PBE predicts that the (010) MnP-type PtSi surface (9.1 Å slab) has a density of states within about 0.2 eV of the Fermi level of 0.372 states/eV per atom.

PBEsol predicts that Zr<sub>2</sub>CoNiIn (space group Cmmm) has a computed band gap of 0.00 eV.

LDA gives the (11-20) AgAl surface (space group R-3m) (10.4 Å slab) a work function of 4.51 eV.

LAK gives the (001) surface of beta-SbO2 (space group C2/c) (11.7 Å film) (remark: doubtful: it includes the strain energy of another functional's geometry) a surface energy of 1.80 J/m².